| Crystal | Symmetry | Functional | Remark | Energy of mixing from Hf2VRe3 and Zr2VRe3 in the P63/mmc structure [meV/atom] |
|---|---|---|---|---|
| HfZrVRe3 | P6_3mc | DFT (LDA) | doubtful: it includes the strain energy of another functional's geometry | -0.029 |